Simulation summary

SiTe2 (0001)/AlGaAs2 (112) [zincblende (110)] interface, lattice match 3 | r²SCAN+rVV10 | d_min (film–substrate): 2.61 Å | interface dipole potential step ΔV: 0.414 eV
P6/mmm VB2(10-12) on F-43m CdTe(110) | r²SCAN+rVV10 | d_min (film–substrate): 2.58 Å | interface dipole potential step ΔV: -0.400 eV
V3B2 (100)/InSe (0001) (P-6m2) interface | r²SCAN+rVV10 | d_min (film–substrate): 2.04 Å | interface dipole potential step ΔV: -1.50 eV
NdTe (100)/La2Si2O7 (001) interface | r²SCAN+rVV10 | d_min (film–substrate): 2.30 Å | interface dipole potential step ΔV: 0.640 eV
Fm-3m VN(100) on P-3m1 SrMg2N2(10-11) | r²SCAN+rVV10 | d_min (film–substrate): 1.78 Å | interface dipole potential step ΔV: 1.69 eV
ZrGe (010)/PbSe (100) interface | r²SCAN+rVV10 | d_min (film–substrate): 2.71 Å | interface dipole potential step ΔV: -0.0387 eV
Ni (111)/cubic ZrO2 (111) interface | r²SCAN+rVV10 | d_min (film–substrate): 1.96 Å | interface dipole potential step ΔV: 0.799 eV
BaI2 (001)/Si (111) interface, lattice match 2 | r²SCAN+rVV10 | d_min (film–substrate): 2.62 Å